## fluorinated m-HfO2(001) with 7.6 bridging F/nm², C atom (in C4F5; bonded to 2 C, and to O of the surface) of reacted hexafluorobutadiene (split into C4F5 (on Hf and O) and F (on Hf)), coverage 0.95 per nm²
r2SCAN ΔSCF on r2SCAN+rVV10 geometries results
remark: not checked against measurements; one of several forms of this termination; the surface is metastable, as it has a lower form; other products may be lower
C 1s core-level shift (CLS) vs. C bonded to 2 C and F in gas-phase C4F6: -1.43 eV
initial-state part of the C 1s shift (relative to C bonded to 2 C and F in gaseous C4F6): -0.05 eV
final-state (screening) part of the C 1s shift (relative to C bonded to 2 C and F in gaseous C4F6): -1.38 eV

## amorphous SiO2 with 4.1 OH groups/nm², C atom (in a molecule with no bond to the surface; bonded to 3 H and C; one of 4 alike) of intact adsorbed SiH3(NiPr2), coverage 0.69 per nm²
r2SCAN ΔSCF on r2SCAN+rVV10 geometries results
remark: not checked against measurements; one small patch, and a learned potential made the glass; the surface is metastable, as it has a lower form; at best metastable, as a reacted form is lower
C 1s BE shift (reference: C attached to C and 3 H in SiH3(NiPr2) vapor): 0.09 eV
initial-state C 1s binding energy shift with respect to C bound to 3 H and another C in gaseous SiH3(NiPr2): 0.67 eV

## bare β-Si3N4(0001), C atom (in C8H12Pt; bonded to 3 H and Pt; C-Pt 2.00 Å) of reacted Pt(MeCp)Me3 (split into C9H15Pt (on N and Si) and H (on N)), coverage 0.67 per nm²
PBEsol ΔSCF on r2SCAN+rVV10 geometries results
remark: not checked against measurements; the surface is metastable, as it has a lower form; other products may be lower
core-level C 1s binding-energy shift (relative to C bonded to 3 H and Pt in gaseous Pt(MeCp)Me3): 1.05 eV